First-principles data

| formula | case | method | remark | result |
|---|---|---|---|---|
| H interstitial near the Si(001) interface with SiO<sub>2</sub> | z = 0.6 Å into a-SiO<sub>2</sub> (z = 0 at interface 1), nearest bonded atoms 2 Si at q = +1 and 1 Si at q = -1 | hybrid DFT (HSE06) | one site in one model; shallow levels aren't counted; its depth differs with its charge | stable charge with the Fermi level at the VBM of Si 1 e; stable charge with the Fermi level at the CBM of Si -1 e |
| chlorinated α-Al2O3(0001), with 5.1 terminal Cl and 5.1 bridging OH per nm² | surface Al atom (bonded to 3 O and Cl, and to O of the adsorbate; 1.8 Å below the adsorbate-free surface's top heavy atom) beside the adsorbed product of the step O-H* + AlMe2(OiPr) → O-AlMe(OiPr)* + CH4, coverage 0.73 per nm² | PBEsol ΔSCF on r2SCAN+rVV10 geometries | its lab check passed, but had no case like this; the product may have lower forms | core-level Al 2p3/2 binding-energy shift (relative to the substrate's own line) 0.39 eV |